Ca₃LaPd₄ (No. 123)
functional: DFT (r2SCAN)
density: 6.34 g/cm³
energy above competing phases: 27 meV/atom
cohesive energy: 4.02 eV/atom
states at Fermi level: 0.31 per eV per atom

Ca₂Zn₃Ga (No. 8), (001)-oriented surface
functional: DFT (r2SCAN)
remark: on the first side of (001), next to Ca, Ga and Zn
barrier to splitting adsorbed N2 in r2SCAN: 1.48 eV
barrier to splitting gaseous N2 in r2SCAN: 1.23 eV
energy of N2's fragments side by side in r2SCAN: -1.01 eV
transition-state energy for splitting N2 in r2SCAN: 1.230 eV

alpha-Si₃N₄ (No. 159), (21-31)-oriented surface
functional: DFT (r2SCAN)
remark: may be polar
surface energy: 3.02 J/m2
lab value: Si3N4 (phase not stated): mean surface energy 1.8 J/m² (clean powder surface)

Zn2PN3 (Cmc21)
functional: DFT (r2SCAN)
volume: 10.4 Å³/atom

Pd₅S₂ (No. 15), (100)-oriented surface
functional: DFT (r2SCAN)
work function: 5.24 eV

Mg₂CdTe₃ (No. 36)
functional: r2SCAN+rVV10
net moment: 0.00 μB/atom

Bi₆Ti₃WO₁₈ (No. 1)
functional: G₀W₀@r2SCAN (with r2SCAN's spin-orbit coupling added)
calculated least direct gap by G0W0 with spin-orbit coupling: 3.88 eV
calculated excess of the least direct gap over the band gap by G0W0 with spin-orbit coupling: 0.08 eV

Ba₂ZnO₃ (No. 15)
functional: hybrid DFT (HSE06)
energy of formation: -2.28 eV/atom

ZrSnF₆ (No. 13), (010)-oriented surface
functional: HSE06, as a correction to r2SCAN+rVV10
ionisation energy by HSE06: 6.75 eV
electron affinity by HSE06 at the most stable face: 1.69 eV

Bi₇NbAs₈S₂₄ (No. 1)
functional: r2SCAN+rVV10
bulk modulus: 42 GPa

andalusite (Al₂SiO₅)
functional: DFT (r2SCAN)
density: 3.15 g/cm³
energy above competing phases: -4 meV/atom
cohesive energy: 6.46 eV/atom
lab value: density 3.14 g/cm³ (andalusite, 293 K)

Li₂GeO₃ (No. 36), (100)-oriented surface
functional: r2SCAN+rVV10
surface energy: 0.79 J/m2

Sr₂MgWO₆ (No. 14)
functional: r2SCAN+rVV10
density: 6.50 g/cm³
energy above competing phases: -58 meV/atom
cohesive energy: 6.20 eV/atom

Zr10In3Sn3 (P-62m)
functional: r2SCAN+rVV10
mean linear thermal expansion at 300 K in the full quasi-harmonic approximation by r2SCAN: 8.5 10⁻⁶/K
share of the positive part of the expansion at 300 K that modes with a negative Grüneisen parameter cancel, by r2SCAN: 0.00 %

rorisite (CaClF)
functional: DFT (r2SCAN)
shear modulus: 30 GPa
Young's modulus: 75 GPa

cubic pyrochlore Sc₂Ge₂O₇
functional: DFT (r2SCAN)
net moment: 0.00 μB/atom